Computed values

r2SCAN+rVV10 gives the reaction O-H* + Zr(NMe2)4 → O-Zr(NMe2)3* + HNMe2 (first ligand exchange) on hydroxylated monoclinic HfO2(001), with 7.6 bridging OH per nm² (in-plane supercell area of 1.06 nm²) (remark: not checked against measurements) a net energy change from isolated reactants to isolated products of -2.38 eV, a ΔE_rxn (separated reactants → separated products, best site found) of -2.87 eV, a reaction energy from isolated reactants to adsorbed products (before desorption) of -2.97 eV and a desorption energy of the gas-phase product of 0.59 eV.

HSE06-D3(BJ)//r2SCAN+rVV10 predicts that the reaction Si* + 4 CF3COOH(g) → Si vacancy holding 4 H + Si(CF3COO)4(g) at a top Si atom (originally bonded to 4 O) on a-SiO2, 1.4 free OH per square nanometre (surface area of 1.45 nm² per cell) (remark: r2SCAN+rVV10 missed its lab check on which materials etch; a state may be metastable; another Si also takes a fifth neighbour, which the equation doesn't show; one patch of a glass that a learned potential made; the site is in a strained three-membered ring; the surface is metastable, as it has a lower form) has a ΔE_rxn per atom removed (overall reaction) of -1.32 eV.

HSE06-D3//r2SCAN+rVV10 predicts that Hf(NMe2)4 adsorbed on Ge(110), with one H on each top Ge atom (coverage 0.74 × 10¹⁴ cm⁻², molecular state) (remark: not checked against measurements) has a binding energy to the surface (negative if bound) of -0.73 eV.

r2SCAN meta-GGA predicts that S on C's site next to interstitial C in 4H-SiC (P63mc) (on the hexagonal site of C, net spin 1 μB at charge +1 and 0 μB at charge 0, in a metastable form at charge 0) has an offset ΔQ of the potential energy curve minima for charge states +1 and 0 of 1.90 amu^½ Å and a maximum atomic displacement between charge states +1 and 0 of 0.27 angstrom.

r2SCAN+rVV10 gives the band of the antisymmetric Co-C stretch of CH bonded to two C and Co (one mode per cell) at the reacting site after the step CoCp(CO)2 → Co(C5H5)(CO)* + CO* on bare Ru(0001) (1.0 nm² cell) (remark: not checked against measurements; the product may have lower forms) an I_IR per cell (E ⊥ surface) of 0.0 km/mol.

rev-vdW-DF2 predicts that the band of the Si-H stretch of SiH bonded to two Ge and Si (one mode per cell) at the reacting site after the step SiH2* → SiH* + H* (bridging neighbouring atoms of two dimers in one row (Ge and Ge)) on otherwise clean Si(001)-2×1, with its top layer of Ge (in-plane cell area of 2.4 nm²) (remark: not checked against measurements; the product may have lower forms) has an I_IR per cell (E ⊥ surface) of 1.2 km/mol.

HSE06 on r2SCAN+rVV10 geometries predicts that 6-layer WS2 in AbA BcB CaC BcB AbA BcB stacking (stacking notation starts at the bottom, capitals mark anions) (remark: not checked against measurements) has a wavefunction weight on layer 5 from the bottom at the conduction band edge E_c of 100 % and a wavefunction weight on layer 6 from the bottom at the conduction band edge E_c of 0.00 %.

BEEF-vdW + harmonic transition-state theory on rescaled rev-vdW-DF2 geometries and vibrations gives outward diffusion of S at the Si-terminated NbSi2(10-12) surface (1.0 S atoms/nm², from its most stable site up to 2.15 Å deep to that on the surface) (remark: not checked against measurements; a host atom moved far off its site; metastable, as a structure with a displaced host atom lies over 1 eV lower; a lower route may have been missed; rough, as the saddle is mainly a motion of other atoms; the saddle leads to a state with a displaced host atom) a base-10 logarithm of the rate constant in s⁻¹ at 200 °C of 11.0, a base-10 logarithm of the rate constant in s⁻¹ at 300 °C of 11.3 and a base-10 logarithm of the rate constant in s⁻¹ at 400 °C of 11.5.